DFT results

| Compound | Symmetry | Method | Remark | ΔH_mix relative to Zr₂TaNb₂N₅ (Imm2) and Hf₂TaNb₂N₅ (Imm2) [meV per atom] |
|---|---|---|---|---|
| HfZrTaNb2N5 | Imm2 | SevenNet-0 (machine-learned potential) | doubtful: the cell and its end members may not have kept one structure | -3.187 |